First-principles data

crystal & symmetry & theory & remark & result \\
\hline
Mn(O2)F4 & P-1 & r2SCAN+rVV10 & has imaginary modes; may be too low, without LO-TO splitting & maximum phonon frequency 1642 cm-1 \\
Cu$_{2}$HgGeTeS$_{3}$ & Cm, #8 & DFT-r2SCAN & may be too low, without LO-TO splitting & maximum phonon frequency 361 cm-1 \\
Hf$_{7}$ZrO$_{16}$ & P$\bar{1}$, #2 & DFT-r2SCAN & - & maximum phonon frequency 803 cm-1; highest long-wavelength LO phonon frequency ω$_{LO}$ 803 cm-1; average phonon frequency ⟨ω⟩ 369 cm-1; T$_{D}$ derived from the average phonon frequency 709 K; largest gap in the phonon spectrum 0 cm-1; zero-point energy 68.7 meV/atom \\
InTaO$_{4}$ & C2/m, #12 & DFT-r2SCAN & - & maximum phonon frequency 996 cm-1; highest long-wavelength LO phonon frequency ω$_{LO}$ 996 cm-1; average phonon frequency ⟨ω⟩ 360 cm-1; T$_{D}$ derived from the average phonon frequency 690 K; largest gap in the phonon spectrum 39 cm-1; zero-point energy 66.9 meV/atom \\
CsCl-type HfRu & - & DFT-r2SCAN & - & maximum phonon frequency 218 cm-1; average phonon frequency ⟨ω⟩ 159 cm-1; T$_{D}$ derived from the average phonon frequency 304 K; largest gap in the phonon spectrum 0 cm-1; zero-point energy 29.5 meV/atom; c$_{v}$ at 298 K 0.169 J g⁻¹ K⁻¹ \\
SrPtTeO$_{6}$ & P312, #149 & DFT-r2SCAN & - & maximum phonon frequency 689 cm-1; highest long-wavelength LO phonon frequency ω$_{LO}$ 684 cm-1; average phonon frequency ⟨ω⟩ 380 cm-1; T$_{D}$ derived from the average phonon frequency 730 K; largest gap in the phonon spectrum 136 cm-1; zero-point energy 70.8 meV/atom \\
Mg$_{2}$TeSe & I$\bar{4}$2d, #122 & r2SCAN+rVV10 & - & maximum phonon frequency 320 cm-1; highest long-wavelength LO phonon frequency ω$_{LO}$ 320 cm-1; average phonon frequency ⟨ω⟩ 176 cm-1; T$_{D}$ derived from the average phonon frequency 338 K; largest gap in the phonon spectrum 81 cm-1; zero-point energy 32.7 meV/atom \\
Al$_{2}$GeO$_{5}$ & Cmcm, #63 & DFT-r2SCAN & - & maximum phonon frequency 952 cm-1; highest long-wavelength LO phonon frequency ω$_{LO}$ 952 cm-1; average phonon frequency ⟨ω⟩ 465 cm-1; T$_{D}$ derived from the average phonon frequency 893 K; largest gap in the phonon spectrum 0 cm-1; zero-point energy 86.5 meV/atom \\
Sr2Nb2O7 & C2/m & DFT-r2SCAN & - & maximum phonon frequency 904 cm-1; highest long-wavelength LO phonon frequency ω$_{LO}$ 898 cm-1; average phonon frequency ⟨ω⟩ 336 cm-1; T$_{D}$ derived from the average phonon frequency 644 K; largest gap in the phonon spectrum 179 cm-1; zero-point energy 62.4 meV/atom \\
SrMn2CrF8 & Cmmm & r2SCAN+U & - & maximum phonon frequency 521 cm-1; highest long-wavelength LO phonon frequency ω$_{LO}$ 521 cm-1 \\
LaYS$_{3}$ & Pnma, #62 & r2SCAN+rVV10 & - & maximum phonon frequency 367 cm-1; highest long-wavelength LO phonon frequency ω$_{LO}$ 367 cm-1; average phonon frequency ⟨ω⟩ 181 cm-1; T$_{D}$ derived from the average phonon frequency 347 K; largest gap in the phonon spectrum 18 cm-1; zero-point energy 33.7 meV/atom \\
InAl$_{2}$F$_{9}$ & P321, #150 & DFT-r2SCAN & - & maximum phonon frequency 759 cm-1; highest long-wavelength LO phonon frequency ω$_{LO}$ 759 cm-1; average phonon frequency ⟨ω⟩ 345 cm-1; T$_{D}$ derived from the average phonon frequency 661 K; largest gap in the phonon spectrum 15 cm-1; zero-point energy 64.1 meV/atom \\
AuRhS$_{2}$ & C2/c, #15 & DFT-r2SCAN & - & maximum phonon frequency 409 cm-1; average phonon frequency ⟨ω⟩ 229 cm-1; T$_{D}$ derived from the average phonon frequency 440 K; largest gap in the phonon spectrum 39 cm-1; zero-point energy 42.6 meV/atom; c$_{v}$ at 298 K 0.242 J g⁻¹ K⁻¹ \\
CaCdGe & P-62m & DFT-r2SCAN & may be too low, without LO-TO splitting & maximum phonon frequency 217 cm-1 \\
TiW$_{3}$ & Fm$\bar{3}$m, #225 & DFT-r2SCAN & - & maximum phonon frequency 309 cm-1; average phonon frequency ⟨ω⟩ 179 cm-1; T$_{D}$ derived from the average phonon frequency 344 K; largest gap in the phonon spectrum 77 cm-1; zero-point energy 33.4 meV/atom; c$_{v}$ at 298 K 0.155 J g⁻¹ K⁻¹ \\
SrCo$_{3}$(P$_{2}$O$_{7}$)$_{2}$ & P2$_{1}$/c, #14 & r2SCAN+U & - & maximum phonon frequency 1224 cm-1; highest long-wavelength LO phonon frequency ω$_{LO}$ 1224 cm-1; average phonon frequency ⟨ω⟩ 482 cm-1; T$_{D}$ derived from the average phonon frequency 925 K; largest gap in the phonon spectrum 166 cm-1; zero-point energy 89.7 meV/atom \\